DFT results

compound & space group & functional & result \\
\hline
Y5ZnS4 & I4/m & r²SCAN & modulus of the sulfur nuclear quadrupole coupling e²Qq/h 1.60 MHz; maximum sulfur nuclear quadrupole resonance (NQR) frequency 0.875 MHz \\
CeScNi2Ge2 & P-3m1, #164 & r²SCAN & modulus of the nickel nuclear quadrupole coupling e²Qq/h 16.3 MHz; maximum nickel nuclear quadrupole resonance (NQR) frequency 8.13 MHz; germanium electric field gradient (Vzz) 7.95 ×10²¹ V/m²; EFG asymmetry parameter η at the Ge site 0.00; modulus of the germanium nuclear quadrupole coupling e²Qq/h 37.7 MHz; maximum germanium nuclear quadrupole resonance (NQR) frequency 6.28 MHz \\
MgTi2Sn & P4/mmm & r²SCAN & modulus of the titanium nuclear quadrupole coupling e²Qq/h 23.7 MHz; maximum titanium nuclear quadrupole resonance (NQR) frequency 4.98 MHz; tin electric field gradient (Vzz) -5.64 ×10²¹ V/m²; EFG asymmetry parameter η at the Sn site 0.64 \\
LaMgIn & Imma, #74 & r²SCAN & modulus of the magnesium nuclear quadrupole coupling e²Qq/h 2.85 MHz; maximum magnesium nuclear quadrupole resonance (NQR) frequency 0.818 MHz; indium electric field gradient (Vzz) 11.9 ×10²¹ V/m²; EFG asymmetry parameter η at the In site 0.18; modulus of the indium nuclear quadrupole coupling e²Qq/h 223 MHz; maximum indium nuclear quadrupole resonance (NQR) frequency 37.0 MHz \\